formula & symmetry & system & method & remark & result \\
\hline
monoclinic hafnium dioxide & #14 & point defect Pᵢ, +3 charge state, 1 × 10²⁰ defects per cm³, excluding scattering by free carriers, isotropic average & HSE06 (partly with r²SCAN force constants) + T-matrix and Boltzmann transport & the same calculation in r2SCAN missed its lab check on dopants that give free carriers; the defect's scattering is probably a little low; the host's anharmonic force constants fit less well than usual & lattice thermal conductivity at 300 K (free paths limited by boundaries to 20 nm) 4.21 W/(m K); lattice thermal conductivity at 300 K (free paths limited by boundaries to 100 nm) 6.12 W/(m K); lattice thermal conductivity at 300 K (free paths limited by boundaries to 1000 nm) 8.48 W/(m K) \\
corundum-type gallia & - & point defect Mgᵢ, charge state +2, free-carrier scattering neglected, directionally averaged & r²SCAN + T-matrix and Boltzmann transport & this method missed its lab check on dopants that give free carriers; the defect's scattering is probably a little low & lattice thermal conductivity at 300 K (1e17 defects/cm³) 16.3 W/(m K); lattice thermal conductivity at 300 K (1e18 defects/cm³) 16.3 W/(m K); lattice thermal conductivity at 300 K (1e19 defects/cm³) 15.9 W/(m K); lattice thermal conductivity at 300 K (1e20 defects/cm³) 13.4 W/(m K); lattice thermal conductivity at 300 K (1e21 defects/cm³) 7.76 W/(m K) \\
indium gallium zinc oxide & #160 & vacant Ga lattice site, ordered host, 1×10²⁰ defects per cm³ in charge state -3, excluding free-carrier scattering & PBEsol (partly with r²SCAN force constants) + T-matrix and Boltzmann transport & the same calculation in r2SCAN missed its lab check on dopants that give free carriers; the defect's scattering is probably a little low; the real, disordered material conducts heat much less well; a lower structure may have been missed; this charge state may not be the stable one & lattice thermal conductivity at 300 K (along c) 12.3 W/(m K) \\
cubic boron arsenide & - & point defect Wᵢ, neutral charge state & HSE06 (partly with r²SCAN force constants) + T-matrix and Boltzmann transport & the same calculation in r2SCAN missed its lab check; from a small supercell, whose images affect the defect strongly & lattice thermal conductivity at 300 K (1e17 defects/cm³) 1530 W/(m K); lattice thermal conductivity at 300 K (1e18 defects/cm³) 1020 W/(m K); lattice thermal conductivity at 300 K (1e19 defects/cm³) 303 W/(m K); lattice thermal conductivity at 300 K (1e20 defects/cm³) 75.4 W/(m K) \\
silicon & - & point defect Bᵢ, q = -1, without phonon-carrier scattering & PBEsol (partly with r²SCAN force constants) + T-matrix and Boltzmann transport & the same calculation in r2SCAN missed its lab check on dopants that give free carriers; rough, as it's largely extrapolated to long waves; rough, as its electronic state depends on the k-points; sensitive to a small gap between the defect's levels & lattice thermal conductivity at 300 K (1e21 defects/cm³) 20.2 W/(m K) \\
bixbyite In2O3 & Ia-3 & interstitial Ni, charge +4, no free-carrier scattering, 1e20 defects/cm³ & PBEsol (partly with r²SCAN force constants) + T-matrix and Boltzmann transport & the same calculation in r2SCAN missed its lab check on dopants that give free carriers; the defect's scattering is probably a little low & lattice thermal conductivity at 300 K (free paths limited by boundaries to 20 nm) 2.59 W/(m K); lattice thermal conductivity at 300 K (free paths limited by boundaries to 100 nm) 3.61 W/(m K); lattice thermal conductivity at 300 K (free paths limited by boundaries to 1000 nm) 5.51 W/(m K) \\
aluminum nitride & - & point defect Zr_Al, charge state -1, 2 unpaired electrons, free-carrier scattering neglected, directionally averaged & PBEsol (partly with r²SCAN force constants) + T-matrix and Boltzmann transport & the same calculation in r2SCAN missed its lab check on dopants that give free carriers; the defect's scattering is probably a little low; leaves out scattering by the defect's spin or reorientation; from a small supercell, whose images affect the defect strongly & lattice thermal conductivity at 300 K (1e17 defects/cm³) 311 W/(m K); lattice thermal conductivity at 300 K (1e18 defects/cm³) 296 W/(m K); lattice thermal conductivity at 300 K (1e19 defects/cm³) 226 W/(m K); lattice thermal conductivity at 300 K (1e20 defects/cm³) 105 W/(m K); lattice thermal conductivity at 300 K (1e21 defects/cm³) 32.6 W/(m K) \\
4H-silicon carbide & #186 & point defect Pd_C, polytype 4H, site C_h, charge state 0, N_def = 1E20 cm^-3 & PBEsol (partly with r²SCAN force constants) + T-matrix and Boltzmann transport & the same calculation in r2SCAN missed its lab check; from a small supercell, whose images affect the defect strongly & lattice thermal conductivity at 300 K (perpendicular to c) 128 W/(m K); lattice thermal conductivity at 300 K (along c) 116 W/(m K) \\
zinc(II) selenide & - & point defect H_Se, 1×10²⁰ cm⁻³ defects in the +1 charge state, H displaced from the lattice site on relaxation, without phonon–carrier scattering & r²SCAN + T-matrix and Boltzmann transport & this method missed its lab check on dopants that give free carriers & lattice thermal conductivity at 300 K (with only the defect's mass change) 16.2 W/(m K) \\
β-silicon nitride & - & point defect Sr_Si, q = -2, Sr relaxed off-site to a vacancy–interstitial-like geometry, no electron–phonon scattering, isotropic average & r²SCAN + T-matrix and Boltzmann transport & this method missed its lab check on dopants that give free carriers; the defect's scattering is probably a little low; rough, as it's largely extrapolated to long waves; this method makes the pure crystal's conductivity far too high & lattice thermal conductivity at 300 K (1e21 defects/cm³) 21.3 W/(m K) \\
wurtzite ZnO & P63mc & Mn on Zn's site, charge +1, 4 unpaired electrons, no free-carrier scattering, 1e20 defects/cm³ & HSE06 (partly with r²SCAN force constants) + T-matrix and Boltzmann transport & the same calculation in r2SCAN missed its lab check on dopants that give free carriers; the defect's scattering is probably a little low; leaves out scattering by the defect's spin or reorientation; from a small supercell, whose images affect the defect strongly & lattice thermal conductivity at 300 K (perpendicular to c) 37.7 W/(m K); lattice thermal conductivity at 300 K (along c) 39.7 W/(m K) \\
alpha-aluminium oxide & #167 & point defect Pt_Al, orientationally averaged, 1×10²⁰ cm⁻³ defects in the -3 charge state, Pt displaced from the lattice site on relaxation, without phonon–carrier scattering & PBEsol (partly with r²SCAN force constants) + T-matrix and Boltzmann transport & the same calculation in r2SCAN missed its lab check on dopants that give free carriers; may not be converged in the phonon mesh & lattice thermal conductivity at 300 K (with only the defect's mass change) 25.8 W/(m K) \\
gallium(III) nitride & - & point defect Bi_Ga, +2 charge state, 1 × 10²⁰ defects per cm³, excluding scattering by free carriers, isotropic average & HSE06 (partly with r²SCAN force constants) + T-matrix and Boltzmann transport & the same calculation in r2SCAN missed its lab check on dopants that give free carriers; the defect's scattering is probably a little low; from a small supercell, whose images affect the defect strongly & lattice thermal conductivity at 300 K (free paths limited by boundaries to 20 nm) 15.7 W/(m K); lattice thermal conductivity at 300 K (free paths limited by boundaries to 100 nm) 31.7 W/(m K); lattice thermal conductivity at 300 K (free paths limited by boundaries to 1000 nm) 52.8 W/(m K) \\
indium(III) arsenide & - & point defect Pb_In, [defect] = 1×10²⁰ cm⁻³, q = +1, ignoring scattering from mobile carriers & r²SCAN + T-matrix and Boltzmann transport & this method missed its lab check on dopants that give free carriers; the host's gap nearly or wholly closes in this functional & lattice thermal conductivity at 300 K (with only the defect's mass change) 16.8 W/(m K) \\
zinc telluride & - & vacant Te lattice site, q = +2, without phonon-carrier scattering & r²SCAN + T-matrix and Boltzmann transport & this method missed its lab check on dopants that give free carriers; the defect's scattering is probably a little low; a lower structure may have been missed; this charge state may not be the stable one & lattice thermal conductivity at 300 K (1e17 defects/cm³) 18.0 W/(m K); lattice thermal conductivity at 300 K (1e18 defects/cm³) 17.5 W/(m K); lattice thermal conductivity at 300 K (1e19 defects/cm³) 14.1 W/(m K); lattice thermal conductivity at 300 K (1e20 defects/cm³) 6.52 W/(m K); lattice thermal conductivity at 300 K (1e21 defects/cm³) 2.13 W/(m K) \\
rutile GeO2 & P42/mnm & interstitial Mg, charge +2, no free-carrier scattering, averaged over directions & r²SCAN + T-matrix and Boltzmann transport & this method missed its lab check on dopants that give free carriers; the defect's scattering is probably a little low & lattice thermal conductivity at 300 K (1e17 defects/cm³) 53.5 W/(m K); lattice thermal conductivity at 300 K (1e18 defects/cm³) 53.0 W/(m K); lattice thermal conductivity at 300 K (1e19 defects/cm³) 49.2 W/(m K); lattice thermal conductivity at 300 K (1e20 defects/cm³) 33.8 W/(m K); lattice thermal conductivity at 300 K (1e21 defects/cm³) 14.6 W/(m K) \\
indium(III) nitride & - & point defect Hf_In, +1 charge state, 1 × 10²⁰ defects per cm³, excluding scattering by free carriers, isotropic average & HSE06 (partly with r²SCAN force constants) + T-matrix and Boltzmann transport & the same calculation in r2SCAN missed its lab check on dopants that give free carriers & lattice thermal conductivity at 300 K (with only the defect's mass change) 92.3 W/(m K) \\